Within PBEsol, the (10-11) surface plane of Hf$_2$GeN (space group No. 194) is found to have a specific surface energy of 1.72 J/m2.